We ran r2SCAN on Ag1 Mg14 Sc1 (P4/mmm, tetragonal) and found that its Re(ε) at 633 nm is -27 and its imaginary part of the dielectric function at 633 nm is 17.
We ran r²SCAN+U on Tl2HgNpBr8 (P2/m) and found that its opposite-spin valence band edge below the VBM is 0.01 eV and its energy separation between the spin-up and spin-down conduction band minima is 0.84 eV.
We ran r²SCAN+U on Ba3 Cu1 O8 Ti2 (C2/m, monoclinic) and found that its mean atomic spin moment of copper including its induced spin density is 1 Bohr magnetons.
We ran r²SCAN+rVV10 on Ca1 Rb2 S4 Sn2 (C2/m, monoclinic) and found that its average Bader volume of Rb is 28.1 Å^3, its average Bader volume of Ca is 13.4 Å^3, its average Bader volume of Sn is 24.0 Å^3 and its average Bader volume of S is 34.9 Å^3.
We ran r²SCAN+rVV10 on CuZn2F8 (P-1) and found that its E<sub>f</sub> is -1.94 eV per atom.
When Ag1 Ba2 Se3 (Cmcm, orthorhombic) is calculated with r²SCAN+rVV10, the Re(ε) at 633 nm is 3.0 and the imaginary part of the dielectric function at 633 nm is 0.70.
We ran r2SCAN on Ni2 Sn2 Ta1 Y1 (Pmn2<sub>1</sub>, orthorhombic) and found that its m*<sub>DOS</sub> (electrons) is 1.5 m0, its CB effective density of states at 300 K is 4.6e+19 cm⁻³, its E<sub>CB2</sub> − E<sub>CB1</sub> is 0.00 eV, its m<sub>h</sub>* is 0.97 m0, its hole density-of-states effective mass is 1.6 m0 and its valence band effective density of states N<sub>v</sub> at 300 K is 5.1e+19 cm⁻³.
We ran r2SCAN on Au6 In2 La1 (Immm, orthorhombic) and found that its average partial charge on lanthanum by Bader partitioning is 1.74 e, its average partial charge on gold by Bader partitioning is -0.56 e and its average partial charge on indium by Bader partitioning is 0.81 e.
When Cs2 Cu1 F4 (Cmce, orthorhombic) is calculated with r2SCAN, the copper site moment is 0.75 Bohr magnetons.
We ran r²SCAN+rVV10 shifted to the HSE06 gap on InAl2As3 (Cc) and found that its calculated absorption onset relative to the band gap is 0.06 eV, its absorption threshold for vertical transitions at α = 10 μm⁻¹ is 2.98 eV, its direct contribution to the absorption coefficient at 589 nm is 1.0 per μm and its photovoltaic efficiency limit of a 0.5 μm film from direct optical transitions is 19.5 %.
We ran r²SCAN+rVV10 on F8 Ge3 (P2<sub>1</sub>/c, monoclinic) and found that its Ge 4s PDOS per atom integrated over occupied states is 1.3, its centroid of the occupied Ge 4s PDOS (E<sub>VBM</sub> = 0) is -4.19 eV, its Ge 4p PDOS per atom integrated over occupied states is 0.8, its centroid of the occupied Ge 4p PDOS (E<sub>VBM</sub> = 0) is -4.14 eV, its F 2p PDOS per atom integrated over occupied states is 5.6 and its centroid of the occupied F 2p PDOS (E<sub>VBM</sub> = 0) is -3.63 eV.
When H2 K2 Mn3 O10 V2 (C2/m, monoclinic) is calculated with r²SCAN+U, the modulus of elasticity in shear is 28.5 GPa, the tensile modulus is 74.8 GPa, the Poisson coefficient is 0.31, the theoretical density is 3.48 g/cm³, the B is 64.8 GPa and the universal anisotropy index (5G_V/G<sub>R</sub> + K<sub>V</sub>/K<sub>R</sub> − 6) is 0.69.
We ran r2SCAN on F6 In1 Li1 Pd1 (P4<sub>2</sub>nm, tetragonal) and found that its magnetization M is 0.00 Bohr magnetons per atom.
We ran r2SCAN on Al2 Pd3 Zr3 (P6<sub>3</sub>/mcm, hexagonal) and found that its product of resistivity and electron mean free path along the least favourable axis is 24.7 ×10⁻¹⁶ Ω m².
When TlMgAsI6 (P312) is calculated with r²SCAN+rVV10, the principal component of the electric field gradient at the thallium site is -3.02 ×10²¹ V/m², the (V<sub>xx</sub> − V<sub>yy</sub>)/V<sub>zz</sub> at the Tl site is 0.00, the principal component of the electric field gradient at the magnesium site is 0.016 ×10²¹ V/m², the (V<sub>xx</sub> − V<sub>yy</sub>)/V<sub>zz</sub> at the Mg site is 0.00, the absolute value of the nuclear quadrupole coupling constant of magnesium is 0.079 MHz and the highest-frequency Mg NQR line is 0.024 MHz.
When C<sub>10</sub>H<sub>12</sub>ClNO<sub>3</sub> (P2<sub>1</sub>, monoclinic) is calculated with r²SCAN+rVV10, the d<sub>NN</sub>(H–O) is 0.98 Å, the d<sub>NN</sub>(C–H) is 1.08 Å, the d<sub>NN</sub>(C–N) is 1.32 Å, the nearest-neighbour spacing d(C–C) is 1.38 Å, the d<sub>NN</sub>(C–O) is 1.41 Å and the d<sub>NN</sub>(C–Cl) is 1.74 Å.
When H1 Mo1 Na1 O5 Zn1 (Pnma, orthorhombic) is calculated with r2SCAN, the H 1s PDOS per atom integrated over occupied states is 0.3 and the centroid of the occupied H 1s PDOS (E<sub>VBM</sub> = 0) is -6.04 eV.
We ran r2SCAN on As3 Ca2 (P2/c, monoclinic) and found that its nearest-neighbour spacing d(As–As) is 2.47 Å and its d<sub>NN</sub>(Ca–As) is 2.92 Å.
We ran r2SCAN on As2 Pd1 Zr2 (P6<sub>3</sub>/mmc, hexagonal) and found that its abs. cross section per particle volume (small sphere in water, 400–700 nm) is 15 μm²/μm³ and its abs. cross section per particle volume (small sphere in water, 700–1350 nm) is 5.0 μm²/μm³.
When Ce1 Cl4 Gd1 H2 (P-6m2, hexagonal) is calculated with HSE06, the calculated minimum direct band gap is 4.21 eV.
When In3 La4 Pd1 (P4/mmm, tetragonal) is calculated with r2SCAN, the Re(ε) at 633 nm is -2.3 and the imaginary part of the dielectric function at 633 nm is 22.
We ran r²SCAN+rVV10 on In1 Sc1 Te3 Zn1 (Pnma, orthorhombic) and found that its pressure derivative of the band gap is -126 meV/GPa, its calculated slope of E<sub>g</sub> versus the natural logarithm of volume is 3.58 eV, its calculated a<sub>V</sub> (lowest direct gap) is 2.42 eV and its B is 28.4 GPa.
We ran r²SCAN+rVV10 on Cu3 Na1 Te4 Ti1 (P-43m, cubic) and found that its average Bader volume of Na is 9.6 Å^3, its average Bader volume of Cu is 17.8 Å^3, its average Bader volume of Ti is 11.3 Å^3 and its average Bader volume of Te is 41.5 Å^3.
When La1 Te3 Y1 (Pnma, orthorhombic) is calculated with r²SCAN+rVV10, the elastic stiffness C44 is 30.8 GPa, the elastic stiffness C55 is 29.8 GPa and the elastic stiffness C66 is 38.4 GPa.